crystal & space group & system & functional & remark & quadrupole coupling eQVzz/h of ²⁷Al [MHz] & net spin on the atom (in its Voronoi cell) [electrons] \\
\hline
alpha-Al₂O₃ & - & C–Ca defect pair (CO–CaAl), charge -1, spin 1, about C1 symmetry, nucleus: Al with 5 O at 1.85 to 1.98 Å and 1 C at 2.08 Å, 2.08 Å from the atom with the most spin & PBEsol on HSE06 geometries & - & -3.70 & 0.061 \\
wurtzite AlN & P63mc & Be on Al's site next to Ge on Al's site, charge -1, spin 1/2, about Cs symmetry, nucleus: Al with 4 N at 1.86 to 1.90 Å, 3.16 Å from the atom with the most spin, mean of 2 alike & PBEsol on HSE06 geometries & this charge is never the stable one & 1.72 & 0.011 \\